Calculated properties

Calculations on ordered Hg₀.₈Cd₀.₂S (R3m) with PET-MAD-S 1.6 (machine-learned potential) yield a Voigt–Reuss–Hill shear modulus of 12.16 GPa, a VRH Young's modulus of 33.99 GPa, an elastic constant C11 of 77.09 GPa, an elastic constant C12 of 46.98 GPa, an elastic constant C13 of 41.74 GPa and an elastic constant C33 of 80.90 GPa. Calculations on BaSrPH (P63mc) with PET-OMat-S+D3(BJ) (machine-learned potential) yield a Voigt–Reuss–Hill shear modulus of 15.64 GPa, a VRH Young's modulus of 40.46 GPa, an elastic constant C11 of 55.27 GPa, an elastic constant C12 of 29.45 GPa, an elastic constant C13 of 21.47 GPa and an elastic constant C33 of 43.64 GPa. With SevenNet-l3i5 (machine-learned potential), we obtain for intermetallic YCuAl₅ (P4/mmm) a Voigt–Reuss–Hill shear modulus of 31.89 GPa, a VRH Young's modulus of 84.88 GPa, an elastic constant C11 of 120.0 GPa, an elastic constant C12 of 60.21 GPa, an elastic constant C13 of 67.21 GPa and an elastic constant C33 of 124.7 GPa. With PET-OMat-S (machine-learned potential), we obtain for intermetallic MoZnAl₂ (I4̄m2) a Voigt–Reuss–Hill shear modulus of 97.83 GPa, a VRH Young's modulus of 236.4 GPa, an elastic constant C11 of 240.8 GPa, an elastic constant C12 of 115.9 GPa, an elastic constant C13 of 60.66 GPa and an elastic constant C33 of 261.6 GPa. With GGA-PBEsol, we obtain for Nb₂S₅ (niobium sulfide) (C2/c) a Voigt–Reuss–Hill shear modulus of 37.20 GPa, a VRH Young's modulus of 90.99 GPa, a Voigt-Reuss-Hill Poisson ratio ν_VRH of 0.223, a vL (polycrystal) of 5.021 km/s, a speed of sound (shear waves, polycrystal) of 2.998 km/s and a Debye temperature from elastic constants of 364.9 K. With PET-MAD-S 1.6 (machine-learned potential), we obtain for Sc2HfIr2 (P-3m1) a Voigt–Reuss–Hill shear modulus of 46.10 GPa, a VRH Young's modulus of 123.5 GPa, an elastic constant C11 of 200.1 GPa, an elastic constant C12 of 98.91 GPa, an elastic constant C13 of 101.4 GPa and an elastic constant C33 of 158.3 GPa. With PET-OMat-S (machine-learned potential), we obtain for intermetallic Pt₂CuAl (I4/mmm) a Voigt–Reuss–Hill shear modulus of 72.30 GPa, a VRH Young's modulus of 192.8 GPa, an elastic constant C11 of 267.4 GPa, an elastic constant C12 of 157.3 GPa, an elastic constant C13 of 160.7 GPa and an elastic constant C33 of 243.3 GPa. With SevenNet-l3i5 (machine-learned potential), we obtain for intermetallic CrMoNi₈ (P4/m) a Voigt–Reuss–Hill shear modulus of 72.65 GPa, a VRH Young's modulus of 196.5 GPa, a maximum zone-centre vibrational frequency of the computational cell of 275.6 1/cm, an excess enthalpy over a mechanical mixture of I4/m CrNi₄ and I4/m MoNi₄ of -8.155 meV per atom, a Voigt-Reuss-Hill Poisson ratio ν_VRH of 0.352 and a vL (polycrystal) of 5.914 km/s. Calculations on V3CN2 (Immm) with PET-OMat-S (machine-learned potential) yield a Voigt–Reuss–Hill shear modulus of 142.8 GPa, a VRH Young's modulus of 368.8 GPa, a Voigt-Reuss-Hill Poisson ratio ν_VRH of 0.291, a vL (polycrystal) of 8.977 km/s, a speed of sound (shear waves, polycrystal) of 4.877 km/s and a Debye temperature from elastic constants of 782.1 K. Calculations on B₂NP (P3m1) with GGA-PBEsol yield a Voigt–Reuss–Hill shear modulus of 192.6 GPa, a VRH Young's modulus of 449.1 GPa, an elastic constant C11 of 468.7 GPa, an elastic constant C12 of 93.30 GPa, an elastic constant C13 of 61.42 GPa and an elastic constant C33 of 664.0 GPa. Calculations on Al₇As₄Sb₃ (R3m) with PET-OMat-S+D3(BJ) (machine-learned potential) yield a Voigt–Reuss–Hill shear modulus of 32.80 GPa, a VRH Young's modulus of 83.82 GPa, an elastic constant C11 of 110.7 GPa, an elastic constant C12 of 40.28 GPa, an elastic constant C13 of 34.76 GPa and an elastic constant C33 of 125.1 GPa. With MACE-MPA-0 (machine-learned potential), we obtain for Hf4O (Pm-3m) a Voigt–Reuss–Hill shear modulus of 54.48 GPa, a VRH Young's modulus of 144.9 GPa, an elastic constant C11 of 182.3 GPa, an elastic constant C12 of 121.5 GPa, an elastic constant C44 of 80.46 GPa and a Voigt-Reuss-Hill Poisson ratio ν_VRH of 0.330. With MACE-MPA-0 (machine-learned potential), we obtain for intermetallic Pt₂PdAl (Fmmm) a Voigt–Reuss–Hill shear modulus of 56.35 GPa, a VRH Young's modulus of 153.8 GPa, a Voigt-Reuss-Hill Poisson ratio ν_VRH of 0.365, a vL (polycrystal) of 4.295 km/s, a speed of sound (shear waves, polycrystal) of 1.979 km/s and a Debye temperature from elastic constants of 268.5 K. With SevenNet-0 (machine-learned potential), we obtain for Nb5Mo (Cmmm) a Voigt–Reuss–Hill shear modulus of 14.40 GPa, a VRH Young's modulus of 42.14 GPa, a maximum zone-centre vibrational frequency of the computational cell of 166.4 1/cm, a Voigt-Reuss-Hill Poisson ratio ν_VRH of 0.464, a vL (polycrystal) of 4.937 km/s and a speed of sound (shear waves, polycrystal) of 1.288 km/s. Calculations on Al₆P₃SbAs₂ (Cm) with MACE-MPA-0 (machine-learned potential) yield a Voigt–Reuss–Hill shear modulus of 36.10 GPa, a VRH Young's modulus of 94.24 GPa, a Voigt-Reuss-Hill Poisson ratio ν_VRH of 0.305, an empirically estimated Vickers hardness of 5.451 GPa, a vL (polycrystal) of 6.360 km/s and a speed of sound (shear waves, polycrystal) of 3.367 km/s. Calculations on HfZrCB (P4/mmm) with PET-OMAD-S (machine-learned potential) yield a Voigt–Reuss–Hill shear modulus of 118.0 GPa, a VRH Young's modulus of 292.5 GPa, an elastic constant C11 of 328.7 GPa, an elastic constant C12 of 155.0 GPa, an elastic constant C13 of 71.61 GPa and an elastic constant C33 of 431.4 GPa.